DFT results

HSE12 gives InB3P2Sb2 (space group C2) a calculated band gap of 0.77 eV.
HSE06 predicts that indium gallium aluminum antimonide (In₃Ga₃AlSb₇) (space group R3m) has a calculated band gap of 0.35 eV.
rVV10 predicts that InBr2Cl (space group P1) has a calculated band gap of 2.28 eV.
RS-DDH+SOC predicts that CdGe₃I₈ (space group R3̄m) has a calculated band gap of 2.55 eV.